Simulation summary

PET-OMAD-S (machine-learned potential) predicts that SrCaNH (Imma, #74) has a bulk modulus of 55 GPa. rVV10 gives Cr2Se2ClI (Pmm2) a bulk modulus of 32 GPa. PET-OMat-S+D3(BJ) (machine-learned potential) gives Mg2Al2S2Se3 (P-3m1, #164) a bulk modulus of 41 GPa. DFT-PBEsol predicts that W8Ru (I4/mmm, #139) has a bulk modulus of 321 GPa. DFT-PBEsol predicts that Ba4Ni4SiGe7 (Cm, #8) has a bulk modulus of 74 GPa. PET-OMat-S (machine-learned potential) gives ScRh6Ga5 (Cmmm, #65) a bulk modulus of 170 GPa. DFT-r2SCAN predicts that BaRuP (P4/nmm, #129) has a bulk modulus of 39 GPa. PET-MAD-S 1.6 (machine-learned potential) predicts that Si5CGe4 (I-4, #82) has a bulk modulus of 96 GPa. DFT-PBEsol predicts that Au2SiTe4 (I-42m, #121) has a bulk modulus of 37 GPa. DFT-PBEsol gives Pt6Ga8Si (R-3, #148) a bulk modulus of 155 GPa. MACE-MPA-0 (machine-learned potential) gives BaZn2Al (R3m) a bulk modulus of 41 GPa. DFT-r2SCAN predicts that Hf2Zr4S3 (P-1, #2) has a bulk modulus of 131 GPa. PET-MAD-S 1.6 (machine-learned potential) predicts that Mg2Cd3STe4 (R3m, #160) has a bulk modulus of 40 GPa. PET-MAD-S 1.6 (machine-learned potential) predicts that Sc5SiSe3S (Cm) has a bulk modulus of 82 GPa. DFT-PBEsol predicts that Ir2RhAl8 (Immm, #71) has a bulk modulus of 154 GPa. DFT-PBEsol predicts that Ca3Pd2In3Ge (P-62m, #189) has a bulk modulus of 62 GPa. DFT-PBEsol gives ScZr7 (Immm, #71) a bulk modulus of 89 GPa. DFT-r2SCAN predicts that Pt6Al8Si (R-3, #148) has a bulk modulus of 173 GPa. PET-OMat-S (machine-learned potential) predicts that Na3LiAu4Br8 (R-3m, #166) has a bulk modulus of 12 GPa. PET-OMAD-S (machine-learned potential) predicts that infinite-layer SrCuO2 (P4/mmm) has a bulk modulus of 119 GPa. SevenNet-0 (machine-learned potential) gives Ba2AuP (R3m) a bulk modulus of 22 GPa. DFT-PBEsol predicts that La6CN2O3 (C2/m, #12) has a bulk modulus of 129 GPa. DFT-HSE06 gives K3Ag3As2 (R-3m) a bulk modulus of 24 GPa. PET-OMat-S+D3(BJ) (machine-learned potential) predicts that HgIn2PbI3Cl (Cm, #8) has a bulk modulus of 18 GPa.